Simulation summary

β-Si3N4(0001) covered with NH2 (6.0 nm⁻²) and NH (6.0 nm⁻²), gain peak (mostly the N-H stretch of NH bonded to two Si) in the infrared difference spectrum (after less before, reacting groups only, field normal to the surface, 20 cm-1 line width) of the step N-H* + HfCl4 → N-HfCl3* + HCl, 1.5 nm² cell; r²SCAN+rVV10 (remark: such values missed their lab check in r2SCAN+rVV10; the product may have lower forms); band position (harmonic approximation) 3521 cm-1